Calculated properties

h-boron nitride (P63/mmc, hexagonal), B antisite on the N site neighboring a C-for-N substitution (BN–CN), in the 0 charge state with spin 1/2, roughly C1 point symmetry, at the measured lattice by DD-PBE0 on HSE06 geometries → total spin-up minus spin-down population of the B atoms 0.79 electrons, total spin-up minus spin-down population of the C atoms 0.07 electrons, total spin-up minus spin-down population of the N atoms 0.13 electrons
4H-carborundum, B-for-C substitution neighboring a Sc-for-Si substitution (BC–ScSi), 4H host, C-sublattice h site and Si-sublattice k site, -1 charge state, spin-1/2, near-Cs symmetry by PBEsol on HSE06 geometries → total spin-up minus spin-down population of the B atoms 0.49 electrons, total spin-up minus spin-down population of the C atoms 0.20 electrons, total spin-up minus spin-down population of the Sc atoms 0.20 electrons, total spin-up minus spin-down population of the Si atoms 0.11 electrons